First-principles data

gaseous GeF4(PMe3), name: tetrafluoro(trimethylphosphine)germanium
functional: binary-encounter-Bethe (BEB) theory on G0W0 levels//ωB97X-D3(BJ)
remark: not checked against measurements
electron-impact total ionization cross section (TICS) at 100 eV: 19.2 Å²
electron-impact total ionization cross section (TICS) at 200 eV: 16.2 Å²
electron-impact total ionization cross section (TICS) at 500 eV: 10.0 Å²
electron-impact total ionization cross section (TICS) at 1000 eV: 6.19 Å²

gaseous CrO2Et2, name: diethyldioxochromium
functional: binary-encounter-Bethe (BEB) theory on G0W0 levels//ωB97X-D3(BJ)
remark: not checked against measurements
electron-impact total ionization cross section (TICS) at 100 eV: 18.4 Å²
electron-impact total ionization cross section (TICS) at 200 eV: 15.2 Å²
electron-impact total ionization cross section (TICS) at 500 eV: 9.23 Å²
electron-impact total ionization cross section (TICS) at 1000 eV: 5.68 Å²

gaseous TiF3(NH2), name: amidotrifluorotitanium
functional: binary-encounter-Bethe (BEB) theory on G0W0 levels//ωB97X-D3(BJ)
remark: not checked against measurements
electron-impact total ionization cross section (TICS) at 100 eV: 9.37 Å²
electron-impact total ionization cross section (TICS) at 200 eV: 8.40 Å²
electron-impact total ionization cross section (TICS) at 500 eV: 5.45 Å²
electron-impact total ionization cross section (TICS) at 1000 eV: 3.45 Å²

gaseous AsOBr2, name: dibromooxoarsenic
functional: binary-encounter-Bethe (BEB) theory on G0W0 levels//ωB97X-D3(BJ)
remark: not checked against measurements
electron-impact total ionization cross section (TICS) at 100 eV: 12.5 Å²
electron-impact total ionization cross section (TICS) at 200 eV: 9.63 Å²
electron-impact total ionization cross section (TICS) at 500 eV: 5.51 Å²
electron-impact total ionization cross section (TICS) at 1000 eV: 3.30 Å²

gaseous V(O)H3, name: trihydridooxovanadium
functional: binary-encounter-Bethe (BEB) theory on G0W0 levels//ωB97X-D3(BJ)
remark: not checked against measurements
electron-impact total ionization cross section (TICS) at 100 eV: 6.37 Å²
electron-impact total ionization cross section (TICS) at 200 eV: 5.33 Å²
electron-impact total ionization cross section (TICS) at 500 eV: 3.30 Å²
electron-impact total ionization cross section (TICS) at 1000 eV: 2.04 Å²

gaseous NFBr, name: bromofluoronitrogen
functional: binary-encounter-Bethe (BEB) theory on G0W0 levels//ωB97X-D3(BJ)
remark: not checked against measurements
electron-impact total ionization cross section (TICS) at 100 eV: 6.59 Å²
electron-impact total ionization cross section (TICS) at 200 eV: 5.45 Å²
electron-impact total ionization cross section (TICS) at 500 eV: 3.32 Å²
electron-impact total ionization cross section (TICS) at 1000 eV: 2.04 Å²

gaseous LaCl3(C2H4), name: trichloro(ethylene)lanthanum
functional: binary-encounter-Bethe (BEB) theory on G0W0 levels//ωB97X-D3(BJ)
remark: not checked against measurements
electron-impact total ionization cross section (TICS) at 100 eV: 20.2 Å²
electron-impact total ionization cross section (TICS) at 200 eV: 15.5 Å²
electron-impact total ionization cross section (TICS) at 500 eV: 8.85 Å²
electron-impact total ionization cross section (TICS) at 1000 eV: 5.30 Å²

gaseous InCl2I, name: dichloroiodoindium
functional: binary-encounter-Bethe (BEB) theory on G0W0 levels//ωB97X-D3(BJ)
remark: not checked against measurements
electron-impact total ionization cross section (TICS) at 100 eV: 14.9 Å²
electron-impact total ionization cross section (TICS) at 200 eV: 11.5 Å²
electron-impact total ionization cross section (TICS) at 500 eV: 6.73 Å²
electron-impact total ionization cross section (TICS) at 1000 eV: 4.08 Å²

gaseous SnCl3(dmae), name: trichloro(2-dimethylaminoethoxo)tin
functional: binary-encounter-Bethe (BEB) theory on G0W0 levels//ωB97X-D3(BJ)
remark: not checked against measurements
electron-impact total ionization cross section (TICS) at 100 eV: 27.7 Å²
electron-impact total ionization cross section (TICS) at 200 eV: 21.8 Å²
electron-impact total ionization cross section (TICS) at 500 eV: 12.6 Å²
electron-impact total ionization cross section (TICS) at 1000 eV: 7.63 Å²

gaseous WCl5(SH), name: pentachloro(sulfanyl)tungsten
functional: binary-encounter-Bethe (BEB) theory on G0W0 levels//ωB97X-D3(BJ)
remark: not checked against measurements
electron-impact total ionization cross section (TICS) at 100 eV: 25.1 Å²
electron-impact total ionization cross section (TICS) at 200 eV: 19.3 Å²
electron-impact total ionization cross section (TICS) at 500 eV: 11.0 Å²
electron-impact total ionization cross section (TICS) at 1000 eV: 6.57 Å²

gaseous TeO(OH)2, name: dihydroxooxotellurium
functional: binary-encounter-Bethe (BEB) theory on G0W0 levels//ωB97X-D3(BJ)
remark: not checked against measurements
electron-impact total ionization cross section (TICS) at 100 eV: 9.77 Å²
electron-impact total ionization cross section (TICS) at 200 eV: 8.13 Å²
electron-impact total ionization cross section (TICS) at 500 eV: 4.96 Å²
electron-impact total ionization cross section (TICS) at 1000 eV: 3.05 Å²

gaseous ReO3(NH2), name: amidotrioxorhenium
functional: binary-encounter-Bethe (BEB) theory on G0W0 levels//ωB97X-D3(BJ)
remark: not checked against measurements
electron-impact total ionization cross section (TICS) at 100 eV: 11.5 Å²
electron-impact total ionization cross section (TICS) at 200 eV: 9.86 Å²
electron-impact total ionization cross section (TICS) at 500 eV: 6.15 Å²
electron-impact total ionization cross section (TICS) at 1000 eV: 3.82 Å²

gaseous AcOEt, name: ethyl acetate
functional: binary-encounter-Bethe (BEB) theory on G0W0 levels//ωB97X-D3(BJ)
remark: not checked against measurements
electron-impact total ionization cross section (TICS) at 100 eV: 13.4 Å²
electron-impact total ionization cross section (TICS) at 200 eV: 11.0 Å²
electron-impact total ionization cross section (TICS) at 500 eV: 6.65 Å²
electron-impact total ionization cross section (TICS) at 1000 eV: 4.08 Å²

gaseous TiCpF3, name: (cyclopentadienyl)trifluorotitanium
functional: binary-encounter-Bethe (BEB) theory on G0W0 levels//ωB97X-D3(BJ)
remark: not checked against measurements
electron-impact total ionization cross section (TICS) at 100 eV: 17.4 Å²
electron-impact total ionization cross section (TICS) at 200 eV: 14.8 Å²
electron-impact total ionization cross section (TICS) at 500 eV: 9.24 Å²
electron-impact total ionization cross section (TICS) at 1000 eV: 5.75 Å²

gaseous MoO2Cl(OiPr), name: chloro(isopropoxo)dioxomolybdenum
functional: binary-encounter-Bethe (BEB) theory on G0W0 levels//ωB97X-D3(BJ)
remark: not checked against measurements
electron-impact total ionization cross section (TICS) at 100 eV: 20.1 Å²
electron-impact total ionization cross section (TICS) at 200 eV: 16.6 Å²
electron-impact total ionization cross section (TICS) at 500 eV: 10.0 Å²
electron-impact total ionization cross section (TICS) at 1000 eV: 6.13 Å²

gaseous SnMe3(OAc), name: (acetato)trimethyltin
functional: binary-encounter-Bethe (BEB) theory on G0W0 levels//ωB97X-D3(BJ)
remark: not checked against measurements
electron-impact total ionization cross section (TICS) at 100 eV: 21.0 Å²
electron-impact total ionization cross section (TICS) at 200 eV: 16.8 Å²
electron-impact total ionization cross section (TICS) at 500 eV: 9.86 Å²
electron-impact total ionization cross section (TICS) at 1000 eV: 5.98 Å²